Computed values

Ti₅Si₃ (P6₃/mcm), Nᵢ migration, highest-energy TS for 3D migration, N coordination: 2 Si + 3 Ti by r2SCAN => lower vibrational energy ħω of N perpendicular to the migration path (host atoms fixed) 49 meV, vibrational quantum of N for the higher of two modes orthogonal to the reaction coordinate (rigid host) 86 meV